First-principles data

- BaNiF6 (R-3m): r²SCAN cell length a 7.320 Å, cell parameter along the c axis 6.965 Å, ρ 4.779 g/cm^3, mean nearest-neighbor separation 1.904 Å, min. F–1NN distance 1.776 Å, maximum first-shell bond length around fluorine 1.776 Å
- α-trigermanium tetranitride: r²SCAN cell length a 8.215 Å, cell parameter along the c axis 5.940 Å, ρ 5.242 g/cm^3, mean nearest-neighbor separation 1.832 Å, min. Ge–1NN distance 1.824 Å, maximum first-shell bond length around germanium 1.849 Å; vs experiment: a = 8.196, c = 5.93 Å (α), density = 5.25 g/cm³ (α)